DFT results

r²SCAN predicts that In replacing Ga next to In replacing Ga (InGa–InGa) in beta-Ga2O3 (C2/m, #12) (charge 0, on the Ga site with 6 O at 1.94 to 2.07 Å, atom: In with 6 O at 2.07 to 2.21 Å, part of the defect) has a net Bader charge on In in the ground state of 1.97 e.

r2SCAN+rVV10 gives a shorted capacitor of tetragonal (P42/nmc) Hf0.5Zr0.5O2 (100) between O-ended IrO2(100) electrodes (8 cation planes thick, ordered alloy, clamped to the polar phase's lattice, pseudocubic indices, fourfold axis in the plane along the polar phase's long axis, rutile IrO2 strained to fit the film, abrupt single-domain model) (remark: not checked against measurements; an electrode reconstructed) a zero-field OOP polarization of the mid-film geometry (ref. cubic fluorite) of 0.1 μC cm⁻², a dielectric displacement at the film centre of 0.1 μC cm⁻² and an out-of-plane strain εzz in the middle of the film (vs. bulk at the same in-plane lattice constants) of 0.0 %.

r²SCAN predicts that the interstitial-substitutional N-P pair (P on the Ru site) in Ru (P63/mmc, #194) (96-site supercell, 4.45 Å apart, sharing 1 host neighbour, N beside 6 Ru) (remark: not checked against measurements; the interaction reaches far, so further shells and periodic images may matter) has an E_bind (> 0 attractive, < 0 repulsive) of 0.149 eV.

transition-state theory on ωB97M-V//r2SCAN+rVV10 predicts that the reaction O-Ni(C5H5)* + H2O + H2O → O-Ni(OH)* + CpH + H2O (co-reactant's ligand exchange; following O-H* + NiCp2 → O-Ni(C5H5)* + CpH; the grafted Ni is bonded to one O of the surface) on hydroxylated (101) surface of α-cristobalite SiO2, 4.9 OH nm⁻², all single silanols (1.63 nm² cell) (remark: r2SCAN+rVV10 missed its lab check on barriers; a higher saddle may lie on the way; a spin crossing wasn't calculated; the path was followed in a higher electronic state) has a log k (base 10, s⁻¹) referenced to the adsorbed state, T = 100 °C of -18.7, a log k (base 10, s⁻¹) referenced to the adsorbed state, T = 200 °C of -12.2, a log k (base 10, s⁻¹) referenced to the adsorbed state, T = 300 °C of -8.1 and a log k (base 10, s⁻¹) referenced to the adsorbed state, T = 400 °C of -5.1.

harmonic transition-state theory on RPBE//rev-vdW-DF2 predicts that the elementary step SiBrI* → SiBr* + I* on the Si-terminated ZrSi2(021) surface, axes c < a < b has a log10 k_fwd (s⁻¹) at 200 °C of 10.2, a log10 k_fwd (s⁻¹) at 300 °C of 10.6, a log10 k_fwd (s⁻¹) at 400 °C of 10.9 and a log10 kb (s⁻¹ per site, unit coverages) at 300 °C of 1.9.

r²SCAN predicts that an extra Y atom in amorphous HfO2 (charge +3, mean over cells' lowest sites) (remark: this method missed its lab check; a learned potential made the glass) has a first-neighbour distance of the Y atom of 2.20 angstrom.

r2SCAN + transition-state theory gives amorphous indium germanium oxide (In:Ge = 5:1 in atomic ratio) with interstitial hydrogen (155-atom sample no. 5) (remark: a learned potential made the glass; the activation energy is too high, to judge by measurements on In-Ga-Zn oxides) an activation energy for defect diffusion (charge +1, 100–400 °C) of 1.17 eV and a log₁₀(D₀ / cm² s⁻¹) for charge state +1, 100–400 °C of -2.0.

optB88-vdW//rev-vdW-DF2 gives Ir(hfac)(CO)2 adsorbed on Ir(111) precovered with 5.6 CO per nm² (1.61 nm² cell, hfac: hexafluoroacetylacetonate) (remark: the same calculation in rev-vdW-DF2 missed its lab check on clean surfaces) a surface binding energy of the adsorbate, Eb (negative if bound) of -1.60 eV and a ΔE_ads relative to the clean surface (positive = weaker adsorption) of 1.25 eV.

r2SCAN+rVV10 predicts that an F atom (bonded to W; one of 6 alike) of intact adsorbed WF6 on amorphous Si3N4 with 4.3 F and 4.3 NH per nm² (coverage 0.86 per nm²) (remark: one small patch, and a learned potential made the glass; the surface is metastable, as it has a lower form; at best metastable, as a reacted form is lower) has a d(F–W) of 1.85 angstrom and a vertical distance above the highest heavy atom of the adsorbate-free surface of 3.0 angstrom.

r²SCAN gives an O atom (bonded to 3 In and 1 Zn at 2.08 to 2.24 Å) in amorphous In-Zn oxide (In:Zn = 2:1) (defect-free, quenched sample 5) (remark: such values missed their lab check; a learned potential made the glass; the sign means little, as η is near 1) a ¹⁷O C_Q of -2.13 MHz and a quadrupolar asymmetry parameter ηQ of 0.92.

HISS gives the C self-interstitial next to O at an interstitial site (C_i–O_i) in 4H-SiC (net spin 1 μB at charge -1 and 0 μB at charge -2) (remark: such values missed their lab check) a Franck-Condon photoionization energy for electron release from charge -2 of 1.30 eV and a vertical emission energy for radiative capture of a hole by the defect in charge state -2 of 2.38 eV.

r2SCAN-D4/SMD//B3LYP-D4 gives the aqueous-phase oxidation of In(OH)2(H2O)-AsH2 (a model cluster for InAs) with H2O2 at the In-As bond (3 further explicit waters, etchant at 1 mol/L, an alternative to the lowest path found, multistep oxidation) (remark: this method missed its lab check; the metal has fewer neighbors than in many solids, so may react far more easily than its film; the metal may hold too few waters; ωB97M-V's barriers on metals are below measured ones) an effective activation Gibbs energy at 25 °C (maximum rise above the lowest preceding minimum, reactants included) of 69.5 kJ mol⁻¹.

r2SCAN with HSE06 band edges predicts that Er replacing Al (ErAl) in alpha-AlF3 (R-3c, #167) (with chemical potentials relative to the elements of 0 eV for Er and 0 eV for Al) (remark: not converged with the cell's size; the guest's 4f shell is frozen; not checked against measurements) has an E_f(q = 0, EF = E_VBM) of -0.72 eV and a defect formation energy with EF halfway between the VBM and CBM of -0.72 eV.

r2SCAN+rVV10 predicts that an antiparallel bilayer of GaSe-type AlS on HfS2 midway between AbC AccA and AbC BaaB stacking (sites lettered from the bottom, anions in capitals, strained to a common lattice) (remark: not checked against measurements) has an energy relative to AbC AccA stacking of 16.64 meV per unit cell, a vertical separation between the closest atomic planes of neighboring layers of 3.245 angstrom and a change in electrostatic potential from the bottom vacuum to the top vacuum of 49.5 mV.

r²SCAN predicts that an O atom (bonded to 2 Ga and 1 Zn; 3.14 Å from the defect) at an O vacancy (charge 0; the missing O was bonded to 3 In; nearest metals In at 1.9 Å, In at 2.0 Å, In at 2.6 Å, Ga at 2.7 Å and Ga at 3.2 Å) in amorphous In-Ga-Zn oxide (In:Ga:Zn = 2:1:3) (remark: not checked against measurements; a learned potential made the glass; with the core hole its sign may differ) has a ΔEB(O 1s, initial state) with respect to the pristine-film O average of -0.50 eV and an initial-state contribution to the O 1s binding energy shift, referenced to the same atom with no defect present of 0.07 eV.

r2SCAN+rVV10 predicts that a surface Ti atom (bonded to 5 O, and to O of the adsorbate; 1.6 Å below the adsorbate-free surface's top heavy atom) beside intact adsorbed O3 on hydroxylated anatase TiO2(001) at a terminal OH coverage of 4.7 nm⁻² (coverage 0.78 per nm²) (remark: the real surface's full reconstruction is left out) has a shortest Ti–O bond length of 1.82 angstrom, a d_max(Ti–O) of 1.94 angstrom and a substrate–adsorbate bond distance d(Ti–O) of 2.50 angstrom.

r²SCAN predicts that C on O's site next to Sc on Hf's site in HfZrO4 (Pc) (an ordered alloy, in its lowest form at each charge) (remark: not checked against measurements) has a relaxation volume for q = -1, EF at the VBM of 7.2 Å³, a relaxation volume of the defect with charge -1, electron chemical potential at the CBM of 5.1 Å³, a change in formation energy per unit tensile biaxial strain in the (001) plane for charge state -1 with the Fermi level at the valence band maximum of -70 meV/% and a strain coefficient of the formation energy for uniaxial stress along [100], tension positive, charge state q = -1, EF = VBM of 83 meV/%.

HSE06 on r2SCAN geometries gives Si3Ge:Cd (P-4m2, [Cd] = 7.5×10²⁰ cm⁻³, 2.08% of Si sites) (ordered alloy, periodic array of neutral dopants, site beside 2 Si and 2 Ge, at the undoped r2SCAN lattice, site symmetry mm2, no spin-orbit coupling) (remark: this method missed its lab check; another form is close in energy, and other methods may prefer it) a c-axis optical mass m*_opt (undoped host, rigid bands, same hole concentration) of 0.374 m_0 and an optical effective mass perpendicular to the c axis of the undoped host in the rigid-band approximation at the same hole concentration of 0.375 m_0.

optB88-vdW//rev-vdW-DF2 gives the splitting of surface-bound Co(CH2CHCH2)(CO)3 into surface-bound Co(CH2CHCH)(CO)3 and H on the Co/Si-terminated (100) face of CoSi already carrying 6.4 adsorbed chlorine atoms per square nanometer (1.56 nm² cell) (remark: the same calculation in rev-vdW-DF2 missed its lab check on clean surfaces' barriers; the barrier may be too high, as the path starts above the reactants' lowest state; the surface itself rearranges; the layer rearranges into a higher form than its reference, and a lower one may exist) a change in apparent activation energy relative to the clean surface, both measured from the gas phase of 1.46 eV.

r²SCAN gives Be (P63/mmc, #194) (in tension along [0001], other stresses relaxed) a transverse strain perpendicular to the loading direction and to [2-1-10] at 1% tensile strain of 0.0 %, a transverse strain perpendicular to the loading direction and to [2-1-10] at 2.5% tensile strain of 0.0 %, a transverse strain perpendicular to the loading direction and to [2-1-10] at 5% tensile strain of 0.0 %, a transverse strain perpendicular to the loading direction and to [2-1-10] at 7.5% tensile strain of -0.3 %, a transverse strain perpendicular to the loading direction and to [2-1-10] at 10% tensile strain of -0.5 % and a transverse strain perpendicular to the loading direction and to [2-1-10] at 12.5% tensile strain of -0.9 %.

r²SCAN gives Au on N's site in MoN (Pnma) a Bader charge on Au of -0.84 e, an Au site moment, m(Au) of 0 μ_B, a V_rel of 16.3 Å³, a d_min(Au-Mo) of 2.44 angstrom and a d_min(Au-N) of 2.85 angstrom.

PBEsol ΔSCF on r2SCAN+rVV10 geometries predicts that an O atom (in C9H21O3Ti; bonded to C and Ti; one of 2 alike) of the adsorbed product of the step O-H* + Ti(OiPr)4 → O-Ti(OiPr)3* + iPrOH on hydroxylated wurtzite ZnO(0001) (5.6 bridging OH/nm²) (coverage 0.92 per nm²) (remark: not checked against measurements; the slab has an unscreened polarization field; the product may have lower forms) has a core-level O 1s binding-energy shift relative to O bonded to C and Ti in gaseous Ti(OiPr)4 of -2.98 eV.

optB88-vdW//rev-vdW-DF2 predicts that atomic boron adsorbed as a layer on Rh(100) (1.16 nm² cell) (remark: the surface itself rearranges; the thin slab's top layer has slid) has an average formation energy per adsorbed species at 13.8 per square nanometre, relative to BH3 and H2 in the gas phase of -1.78 eV.

r2SCAN+rVV10 predicts that the ligand transfer F* + PCl3 → Cl* + PFCl2, which hands Cl to a top Hf atom (originally bonded to 5 F and 3 O) on fluorinated monoclinic HfO2(-111), with 18.3 F per nm² (1.31 nm² cell) (remark: the starting site has a lower form; the surface is metastable, as it has a lower form) has a r(Cl-Hf) at the TS, bond formed of 2.70 angstrom, a r(P-F) at the TS, bond formed of 2.12 angstrom, a P-Cl separation at the saddle point (bond broken in the reaction) of 2.53 angstrom, a F-Hf separation at the saddle point (bond broken in the reaction) of 2.04 angstrom and a lower bound on the imaginary frequency of the transition state of 117 cm^-1.